NaTl₂GaF₆ in #4 | r2SCAN meta-GGA | formation energy: -2.56 eV per atom
SrP₂O₆ in #14 | r2SCAN+rVV10 (remark: without LO-TO splitting) | highest optical phonon frequency at Γ: 1268 cm⁻¹
LaCoBeSi2 in I4mm | r2SCAN meta-GGA | ρ: 5.47 g/cm^3 | cohesive energy: 4.76 eV per atom | DOS at the Fermi level: 0.557 per eV per atom
ScF₂ in #164 | r2SCAN+rVV10 | spectral bandwidth of optical hyperbolicity: 1.13 eV | CIELAB chroma: 61 | CIE 1976 lightness (L*): 81 | a* (redness/greenness): -15 | CIELAB yellow-blue coordinate b*: 59 | solar absorptance of a flat surface: 50 %
Li₃Ga₂ in #166 | anisotropic Eliashberg theory in r2SCAN | Tc (anisotropic Eliashberg, r2SCAN): 0.2 K
Ti₂NbB₄Cl₂ in #164 | r2SCAN+rVV10 | formation energy: -1.27 eV per atom
CuAl2-type AgIn₂ | r2SCAN meta-GGA | ρ: 8.33 g/cm^3 | signed distance to the hull of all other phases (positive above): 19 meV/atom | cohesive energy: 2.60 eV per atom | DOS at the Fermi level: 0.38 per eV per atom
IrInSn in #216 | r2SCAN, from the optical spectrum | free-carrier plasma frequency ωp: 7.02 eV
RbLiHfTe₃ in #62 | r2SCAN meta-GGA | V/N: 33.4 Å^3/atom
tetragonal ZrOS, temperature: 300, carriers: holes, doping: 19 | derived from HSE06 and from r2SCAN's bands with HSE06's correction to the gap (with spin-orbit coupling) | computed band gap including spin-orbit coupling: 1.61 eV
wurtzite LiF | r2SCAN meta-GGA | hydrostatic piezoelectric coefficient dh: 4.7 pC/N | lowest principal piezoelectric d coefficient (E ∥ polar axis): -13.1 pC/N | max. piezoelectric shear coefficient d_shear: 36.0 pC/N | max. thickness-shear k²: 34.1 %
LaMg₂Ga₂ in #139 | r2SCAN meta-GGA | 300 K resistivity of 8-nm-wide square nanowires calculated with the r²SCAN functional: 46.8 μΩ-cm
SnGeTeI₂ in #156 | r2SCAN+rVV10 (remark: without LO-TO splitting) | highest optical phonon frequency at Γ: 162 cm⁻¹
TiMoB in #63 | r2SCAN meta-GGA | ρ: 7.04 g/cm^3 | signed distance to the hull of all other phases (positive above): 3 meV/atom | cohesive energy: 6.13 eV per atom | DOS at the Fermi level: 0.47 per eV per atom
LiCa₂Zn₂P₃ in #194 | HSE06 hybrid DFT | magnetic moment per atom: 0.00 Bohr magnetons per atom
CaSb₂S₃I₂ in #12 | r2SCAN+rVV10 | electron effective mass m*: 0.43 m_e
Ac₂O₃ in #164 | r2SCAN+rVV10 (remark: without LO-TO splitting) | highest optical phonon frequency at Γ: 424 cm⁻¹
FeRhAl2 in I4/mmm | r2SCAN meta-GGA | maximum local magnetic moment: 2.16 μB | net magnetization: 0.00 T | absolute spin polarisation at the Fermi level: 0.0 % | energy change from FM to the most stable non-FM ordering: -175.7 meV per magnetic atom
BeSi2CN2 in Cm | r2SCAN meta-GGA | hole effective mass in the heaviest direction: 5.26 m_e | splitting between the top two valence bands at the VBM: 1.54 eV | minimum direct CB1–CB2 splitting near the CBM: 4.16 eV | minimum splitting between the top two valence bands near the VBM: 0.82 eV
GaTeCl in #58 | r2SCAN+rVV10 | electron effective mass m*: 0.47 m_e
Ca2ScSbO6 in P21/c | r2SCAN meta-GGA | low-frequency dielectric constant: 17.7
CuSe in #63 | r2SCAN+rVV10 | smallest eigenvalue of the plasma frequency tensor: 1.42 eV | solar absorptance of a flat surface: 59 % | localized surface plasmon resonance quality factor −ε1/ε2 at 633 nm: 0.00 | reflectance R at λ = 633 nm: 26 %
K2PdSe2 in Immm | r2SCAN+rVV10 | lowest optic-mode frequency ω_opt,min: 66 cm⁻¹ | max. Gamma-point phonon frequency (incl. LO/TO splitting): 248 cm⁻¹
Tm₂O₂Se in #164, temperature: 300, carriers: holes, doping: 19 | perturbation theory (PBEsol) | high-frequency dielectric constant ε∞ used in the AMSET calculation: 5.6